Calculated properties

non-crystalline In–Ga–Zn oxide with [In]:[Ga]:[Zn] = 2:1:1, Zn atom (bonded to 4 O; 3.92 Å from the defect) at interstitial H (charge -1; as H on metal; nearest metals In at 1.8 Å, Ga at 1.9 Å, Ga at 2.7 Å, Ga at 3.2 Å and In at 3.2 Å) | r2SCAN (remark: such values missed their lab check; a learned potential made the glass; the structure isn't a minimum in HSE06; usually not the lowest form at this charge; includes a lasting rearrangement of the glass) | quadrupole coupling C_Q of ⁶⁷Zn: -22.0 MHz | field-gradient asymmetry η: 0.87